Crystal	Space group	Functional	Result
SrTeSe2	Pm, #6	r2SCAN+rVV10 shifted to the HSE06 gap	computed blueshift of the absorption onset from the bandgap 0.08 eV; energy at which direct absorption first reaches 10 per micrometre 2.06 eV; α_direct at λ = 589 nm 11 per μm; η_max of an ideal 0.5 μm thick solar cell (direct transitions only) 29.6 %
UMnMgO6	P42nm, #102	r2SCAN+U	principal EFG component Vzz at the Mg site -0.59 ×10²¹ V/m²; asymmetry parameter η of the Mg EFG tensor 0.42; magnitude of the Mg quadrupole coupling constant 2.82 MHz; highest zero-field quadrupole resonance frequency of the Mg nuclei 0.817 MHz; principal EFG component Vzz at the Mn site 1.96 ×10²¹ V/m²; asymmetry parameter η of the Mn EFG tensor 0.37
double perovskite TaScCa2O6	-	DFT (r2SCAN)	46 component of the elastic stiffness tensor in Voigt notation 1.7 GPa
C10H7Br2NO3S	P-1, #2	r2SCAN+rVV10	enthalpy of formation -0.2 eV per atom
RhNiV6	Pm-3, #200	DFT (r2SCAN)	shortest V–V distance 2.31 Å; shortest V–Ni distance 2.62 Å; shortest V–Rh distance 2.63 Å
ThCaNa2Se4	P2/m, #10	r2SCAN+rVV10	enthalpy of formation -1.9 eV per atom
Sn3YLa5	P63/mcm, #193	DFT (r2SCAN)	Fermi-level density of states 0.67 per eV per atom
InMgTm	P-62m, #189	DFT (r2SCAN)	ρ × λ (worst axis) 88.4 ×10⁻¹⁶ Ω m²